formula  symmetry  theory  result
Cd5OSe4  I-4m2  TASK  calculated smallest direct gap 1.639 eV
Mg-Pd-Zn compound Mg2Pd3Zn  No. 123  r2SCAN  frequency of the lowest Γ-point optical mode (negative values denote imaginary frequencies) 83.36 1/cm
cesium sodium indium iodide Cs2NaInI4  No. 10  r2SCAN  average electron effective mass 0.57 m₀
ordered In2S2.5Te0.5  No. 12  rev-vdW-DF2  atomic volume 25.1 A^3/atom